Q: What does PBEsol + Landauer transport give for interstitial O at the asymmetric 35.4° grain boundary (1 -4 1)/(-11 -4 5) (Σ27) in fcc Rh (site ranked 75 of 146 from the most stable by a learned potential, 1.09 solute atoms per nm²) (remark: the same calculation in r2SCAN missed its lab check on pure metals' clean boundaries)?
A: The solute-induced increase in specific grain boundary resistance is 0.029 fΩ m², the area-normalized resistance is 0.484 fΩ m², the 1 − T̄ for electrons incident from the (1 -4 1) grain (T̄ = mean transmission probability) is 53.3 %, the 1 − T̄ for electrons incident from the (-11 -4 5) grain (T̄ = mean transmission probability) is 52.9 % and the Landauer–Büttiker conductance per unit area is 1.096 ×10¹⁵ S/m².

Task: estimate the r2SCAN+rVV10 result for MoO2Cl2/NH-terminated TiN(111), NH filling the next N layer (associative (non-dissociative) adsorption at 1.08 nm⁻²) (remark: an idealized termination).
Answer: slab deformation energy 0.08 eV, ΔE_def of the adsorbate 0.24 eV, E_int between the deformed adsorbate and surface -1.47 eV, adsorption energy contribution from nonlocal vdW correlation -0.30 eV, ΔZPVE upon adsorption -0.01 eV and highest harmonic wavenumber of the adsorbate 936 cm-1

Q: What does ωB97X-D3(BJ) give for gaseous SiEt(NMe2)⁻ (doublet, anion of: (dimethylamido)(ethyl)silicon) (remark: more diffuse functions might bind the anion more; the ion is at best metastable)?
A: The r(Si-C) (center to ligand) is 1.953 Å, the r(Si-N) is 1.819 Å and the C-Si-N bond angle is 99 degrees.

Q: What does r²SCAN give for layered hexagonal (held flat) GaN with compensating vacancies on 4.17% of the cation sites and compensating vacancies on 4.17% of the N sites (stress-free, Ga46N46 cell)?
A: The a-axis lattice constant is 3.311 Å and the unit-cell edge c is 4.728 Å.